amorphous indium gallium zinc oxide with an atomic ratio of In:Ga:Zn = 3:1:2, In atom (bonded to 5 O; 2.68 Å from the defect) at an O vacancy with one H 4.4 Å away (charge -1; as H on metal; the missing O was bonded to 3 In; the metals nearest to the vacant site are In at 1.5 Å, In at 2.2 Å, Ga at 2.5 Å, In at 2.7 Å and In at 3.5 Å) / HSE06 on r2SCAN geometries (remark: such values missed their lab check, which had only other elements; a learned potential made the glass; it may ionize in a larger cell; metals trap two of the electrons, and in HSE06 such forms are almost never as stable as charge +1; includes a lasting rearrangement of the glass) / quadrupole coupling constant C_Q of ¹¹⁵In: -233 MHz
a-GaZnO (Ga:Zn = 2:1), O atom (bonded to 2 Ga and 1 Zn; 2.76 Å from the defect) (the lower in coupling of 2 such) at an O vacancy with one H 3.6 Å away (charge -1; as H on metal; the missing O was bonded to 2 Ga and 1 Zn; the metals nearest to the vacant site are Ga at 1.5 Å, Ga at 1.6 Å, Zn at 2.1 Å, Ga at 3.2 Å and Ga at 3.2 Å) / LAK on r2SCAN geometries (remark: such values missed their lab check; a learned potential made the glass; metals trap two of the electrons; includes a lasting rearrangement of the glass) / ¹⁷O quadrupolar coupling constant C_Q: 4.75 MHz